At the LAK level, the (11-20) surface of InAlPAs (space group R3m) (8.2 Å film) shows an ionization potential of 5.62 eV.
According to PBE, a bismuth-on-tin substitution (Bi_{Sn}) (next to 4 S and 2 Se) in Sn₂S₃Se (space group Ima2) (1 in 8) has a lattice constant a of 7.705 Å, a lattice constant b of 10.77 Å, a lattice constant c of 7.473 Å, a mean distance from the doped site to its 6 nearest neighbours of 2.809 Å and a change in volume per atom of 1.896 %.